First-principles data

We ran WC on tetragonal Na2Cd2F4BrCl (#107) and found that its volume is 19.8 Å³/atom.
We ran rVV10 on monoclinic BiInSb2S6 (#8) and found that its volume is 25.3 Å³/atom.
When rhombohedral ordered HgS0.25Te0.75 (#160) is calculated with HSEsol, the volume is 31.6 Å³/atom.
When NbTi3C4 (Cmmm) is calculated with DFT-PBEsol, the volume is 10.2 Å³/atom.
When triclinic ordered In0.5Ga0.5AsO4 (#2) is calculated with SG4, the volume is 10.3 Å³/atom.
We ran DFT-HSE06 on Cu2Ag5 (C2/m) and found that its volume is 16.2 Å³/atom.
When zinc blende Si0.5Ge0.5 (#216) (+2.4% biaxial strain in the (110) plane) is calculated with GFN1-xTB (tight binding), the volume is 23.9 Å³/atom.
We ran MACE-MPA-0 (machine-learned potential) on rhombohedral WTi2ZrC4 (#160) and found that its volume is 10.9 Å³/atom.